Computed values

H at an interstitial site in low-density amorphous InGaZnO₄, ρ = 5.24 g cm⁻³, 168-atom supercell, sample 2 | DD-PBE0 + transition-state theory with r2SCAN prefactors (remark: a learned potential made the glass; the activation energy is too high, to judge by measurements) | activation energy of the defect's diffusivity (charge +1, 100 to 400 °C) 0.99 eV | log10 of the diffusivity's Arrhenius prefactor in cm²/s (charge +1, 100 to 400 °C) -2.7